Computed values

DFT (LDA) run on niobium dioxide (P2₁/c), (001)-oriented surface, t_film = 7.6 Å finished: density of states within about 0.2 eV of the Fermi level = 0.407 states/eV per atom
DFT (r2SCAN) run on MgNi₄P₂ (R3̄m) finished: density of states within about 0.2 eV of the Fermi level = 0.536 states/eV per atom
rev-vdW-DF2 run on Mo₂S₃Se₃V (Cm) finished: density of states within about 0.2 eV of the Fermi level = 0.435 states/eV per atom
HSE03 run on Al₄CuNi₂Pt (P4mm) finished: density of states within about 0.2 eV of the Fermi level = 0.260 states/eV per atom
DFT-PBEsol run on Ge₄Pt₂Rh (C2/m), (010)-oriented surface, t_film = 5.0 Å finished: density of states within about 0.2 eV of the Fermi level = 0.525 states/eV per atom
HISS run on Ni₂Ti₁₃ (P1̄), (010)-oriented surface, t_film = 12.8 Å finished: density of states within about 0.2 eV of the Fermi level = 0.499 states/eV per atom
WC run on AlCo₃ (P6̄m2), (112̄0)-oriented surface, t_film = 5.1 Å finished: density of states within about 0.2 eV of the Fermi level = 1.067 states/eV per atom, spin polarisation near the Fermi level = -59.58 %, largest spin moment on one atom = 1.833 μB
DFT (r2SCAN) run on GaNi₅Se₂ (I4/mmm), ultrathin sheet, 2-layer-thick film finished: density of states within about 0.2 eV of the Fermi level = 0.483 states/eV per atom